First-principles data

SrIrFeB2 in I-4m2 / HSE / average DOS within approximately ±0.2 eV of the Fermi level: 0.420 states/eV per atom / spin polarization near E_F: -8.05 % / largest atomic spin magnetic moment: 2.457 μB
YIrAl4Si2 in P4/mmm / r²SCAN / average DOS within approximately ±0.2 eV of the Fermi level: 0.275 states/eV per atom
AgInNi2Sb in P3m1 / MS-PBEl / average DOS within approximately ±0.2 eV of the Fermi level: 0.354 states/eV per atom
CrCuTa2 in Fm-3m / r2SCAN+SOC / average DOS within approximately ±0.2 eV of the Fermi level: 0.722 states/eV per atom
B2 RuV, +4.5% uniaxial strain parallel to [111] / HISS / average DOS within approximately ±0.2 eV of the Fermi level: 0.878 states/eV per atom / mean Fermi velocity ⟨v_F⟩: 5.102 10⁵ m/s / strain energy per atom: -5.930 meV/atom / stress along the uniaxial loading direction (positive for tension): 4.069 GPa
ZrGaTl2 in I4/mmm / TM / average DOS within approximately ±0.2 eV of the Fermi level: 0.329 states/eV per atom / mean Fermi velocity ⟨v_F⟩: 7.049 10⁵ m/s
SiTiZr in I4/mmm / HSE / average DOS within approximately ±0.2 eV of the Fermi level: 0.736 states/eV per atom / G_Hill: 54.60 GPa / VRH Young's modulus: 145.3 GPa / C11: 176.3 GPa / C12: 153.1 GPa / C13: 82.54 GPa
antiperovskite CCo3Zn / GGA-PBEsol / average DOS within approximately ±0.2 eV of the Fermi level: 0.793 states/eV per atom / spin polarization near E_F: -50.70 % / largest atomic spin magnetic moment: 0.364 μB
W3TiRh2 in Fmm2 / r²SCAN / average DOS within approximately ±0.2 eV of the Fermi level: 0.835 states/eV per atom / ħω_p (directional average): 3.109 eV / (ρλ)_avg over directions: 14.35 10⁻¹⁶ Ω m²
VSi2 in Fddd, -1.5% biaxial strain in the (100) plane / AM05 / average DOS within approximately ±0.2 eV of the Fermi level: 0.510 states/eV per atom / strain energy per atom: 8.418 meV/atom / average in-plane stress (σ_xx + σ_yy)/2 (tensile > 0): -7.460 GPa
HfIn2Zn in I-4m2 / r²SCAN / average DOS within approximately ±0.2 eV of the Fermi level: 0.597 states/eV per atom / mean Fermi velocity ⟨v_F⟩: 5.485 10⁵ m/s
Al3CuTa4 in P3m1 / HISS+SOC / average DOS within approximately ±0.2 eV of the Fermi level: 0.589 states/eV per atom
In8PbSn in C2/m / HSE / average DOS within approximately ±0.2 eV of the Fermi level: 0.398 states/eV per atom
Pd3S3Se2W in Cm / HSE (remark: doubtful: the average over energy may be far from the value at the Fermi level itself, and can even change the other way) / average DOS within approximately ±0.2 eV of the Fermi level: 0.261 states/eV per atom
Cl6MgV in R-3, cell parameters taken from MgCrCl6 / GGA-PBEsol / average DOS within approximately ±0.2 eV of the Fermi level: 0.645 states/eV per atom / spin polarization near E_F: 100 % / largest atomic spin magnetic moment: 1.016 μB
RuTa2W2 in C2/m / DFT-LDA / average DOS within approximately ±0.2 eV of the Fermi level: 0.715 states/eV per atom